Simulation summary

We ran DFT-r2SCAN on titanium aluminum silicide (TiAl2Si) (I4/mmm, no. 139) and found that its average Bader volume of Ti is 11.1 Å³, its average Bader volume of Al is 13.6 Å³ and its average Bader volume of Si is 21.1 Å³.
We ran DFT-r2SCAN on Co2Sn5 (C2/c) and found that its CIELAB lightness is 81, its color coordinate a* is 0.00, its yellowness (b*) is -1 and its CIELAB chroma C* is 2.
We ran r2SCAN+rVV10 on K2Zn2SbAs (P-6m2, no. 187) and found that its Sb 5p orbital occupancy per atom is 4.7, its occupied Sb 5p band center relative to the valence band maximum is -2.18 eV, its As 4s orbital occupancy per atom is 1.8, its occupied As 4s band center relative to the valence band maximum is -10.74 eV, its As 4p orbital occupancy per atom is 4.7 and its occupied As 4p band center relative to the valence band maximum is -2.33 eV.
When ScInIrO6 (P-31c) is calculated with DFT-r2SCAN, the mean Bader charge on scandium atoms is 2.11 e, the mean Bader charge on indium atoms is 2.05 e, the mean Bader charge on iridium atoms is 2.27 e and the mean Bader charge on oxygen atoms is -1.07 e.
We ran r2SCAN+U on Sr4FePtO8 (Cmmm) and found that its bulk modulus K is 118 GPa.
When NbTe2 (R3m) is calculated with r2SCAN+rVV10, the DOS(E_F) is 0.41 per eV per atom.
We ran DFT-HSE06 on K7O2Br3 (I4/mmm, no. 139) and found that its computed direct band gap is 2.20 eV and its bandgap calculated with spin–orbit coupling (SOC) is 2.20 eV.
We ran DFT-r2SCAN on titanium tin phosphide (Ti5Sn2P2) (Cmce, no. 64) and found that its DOS(E_F) is 0.37 per eV per atom.
When Ba2Mg4ZnGa3 intermetallic (P-4m2, no. 115) is calculated with DFT-r2SCAN, the unscreened free-electron (Drude) plasma energy is 4.02 eV, the unscreened plasma energy (minimum over polarisation directions) is 3.48 eV, the energy of the lowest plasmon mode is 10.67 eV, the quasi-static Q_LSPR (−ε_1/ε_2) at 633 nm is 0.24, the α_s (opaque sample) is 38 % and the daylight transmittance of a 10 nm film is 37 %.
We ran r2SCAN+U on thallium copper cadmium fluoride (Tl3Cu2CdF9) (C2, no. 5) and found that its energy above the hull (EAH) is 9 meV atom⁻¹, its mass per unit volume is 7.54 g/cm^3 and its formation enthalpy with spin-orbit coupling is -2.001 eV atom⁻¹.
We ran r2SCAN+rVV10 on Ba3SiO (Pm-3m) and found that its V_zz at the Ba nucleus is -14.3 ×10²¹ V/m², its η_Q(Ba) is 0.00, its magnitude of C_Q(Ba) is 81.8 MHz, its highest ν_NQR(Ba) is 40.9 MHz, its V_zz at the Si nucleus is 0.00 ×10²¹ V/m² and its V_zz at the O nucleus is 0.00 ×10²¹ V/m².
We ran r2SCAN+rVV10 on KTlCdGeTe4 (I222, no. 23) and found that its energy spacing of the two uppermost valence bands is 0.24 eV.
When Er2Zn17 intermetallic (R-3m, no. 166) is calculated with DFT-r2SCAN, the erbium 5d density of states at the Fermi energy per eV per erbium atom is 0.65 and the zinc 3d density of states at the Fermi energy per eV per zinc atom is 0.006.
When SrLaAu10 intermetallic (Pmmm, no. 47) is calculated with DFT-r2SCAN, the CIELAB lightness is 79, the color coordinate a* is 8, the yellowness (b*) is 10 and the CIELAB chroma C* is 13.
We ran DFT-r2SCAN on V4Mo2Ga3C3 (C2/c) and found that its minimum vanadium–carbon bond distance d_min is 2.01 Å, its minimum molybdenum–carbon bond distance d_min is 2.08 Å and its minimum vanadium–gallium bond distance d_min is 2.69 Å.
We ran DFT-r2SCAN on the 99Ru Mössbauer effect in CoRuSn4 intermetallic (I422, no. 97) and found that its δ(Ru) relative to metallic Ru is -0.61 mm/s.